Calculations on Rb2MoBr6 in I4/mmm with HSE06 yield a calculated energy gap of 1.2 eV.
Calculations on YZrO2N in Pnma with HSE06 yield a calculated energy gap of 3.2 eV.
With GW (G₀W₀@r²SCAN), we obtain for BaLu2S4 in Cmcm (start: r²SCAN) a calculated energy gap of 2.6 eV.
With r²SCAN+rVV10, we obtain for TlWSe2Br in Pca21 a calculated energy gap of 1.5 eV.
With HSE06, we obtain for spinel Y2CdS4 in Fd-3m a calculated energy gap of 2.1 eV.
Calculations on Co4I3Br9 in R-3 with HSE06 yield a calculated energy gap of 2.2 eV.
Calculations on Fe3VO6 in P-1 with r²SCAN+U yield a calculated energy gap of 1.1 eV.
Calculations on Cs3Pd6Te2Se6 in Amm2 with r2SCAN yield a calculated energy gap of 0.0 eV.
Calculations on CsPbSn in I-4 with HSE06 yield a calculated energy gap of 0.6 eV.
Calculations on ReTeS in F-43m with HSE06 yield a calculated energy gap of 0.6 eV.
With PBE0, we obtain for WF3 in Pm-3m a calculated energy gap of 4.2 eV.
With HSE06, we obtain for stannite Cu2ZnGeTe4 a calculated energy gap of 0.4 eV.
With HSE06, we obtain for K3CuC4 in P63/mmc a calculated energy gap of 4.0 eV.
With r2SCAN, we obtain for CaRu2As2 in I4/mmm a calculated energy gap of 0.0 eV.
With r2SCAN, we obtain for ZrFe2Ge2 in I4/mmm a calculated energy gap of 0.0 eV.
Calculations on BaVMnH6 in Ima2 with r2SCAN yield a calculated energy gap of 0.4 eV.
Calculations on K3Ba2MgSb3 in Amm2 with HSE06 yield a calculated energy gap of 1.3 eV.
Calculations on CuCo2O3 in P3m1 with HSE06 yield a calculated energy gap of 2.3 eV.
With r²SCAN+rVV10, we obtain for palladium dioxide in P-3m1 a calculated energy gap of 1.2 eV.
Calculations on AgBiCl6 in R-3 with HSE06 yield a calculated energy gap of 0.2 eV.
With r2SCAN, we obtain for La2Tc3O9 in P-3m1 a calculated energy gap of 1.3 eV.
Calculations on Pt5Bi4Te2 in P-3m1 with r²SCAN+rVV10 yield a calculated energy gap of 0.0 eV.
Calculations on M'-type thulium tantalate with HSE06 (remark: 4f levels left out) yield a calculated energy gap of 5.8 eV.
With HSE06, we obtain for Ho2Lu4O9 in Cm (remark: 4f levels left out) a calculated energy gap of 5.5 eV.